{"formula": "atomic N adsorbed on Ru(0001) precovered with 1.3 dmbd per nm²", "case": "1.59 nm² cell, dmbd: 2,3-dimethylbutadiene", "xc": "r²SCAN+rVV10//rev-vdW-DF2", "remark": "the same calculation in rev-vdW-DF2 missed its lab check on clean surfaces; the clean surface's cell may differ in width", "adsorption energy relative to that on the clean surface (positive = destabilized) [eV]": -0.04}